TaMnAl2 (P4/mmm, tetragonal)
functional: LDA
magnetic moment: 0.45 μB/atom

Mg2MnIBr5 (Cm), spins alternating (001) planes
functional: PBEsol0
magnetic moment: 0.00 μB/atom

MnNiGe (P63/mmc, hexagonal)
functional: PBEsol+SOC
magnetic moment: 0.88 μB/atom

FePt2Ni4 (C2/m, monoclinic)
functional: r2SCAN
magnetic moment: 0.99 μB/atom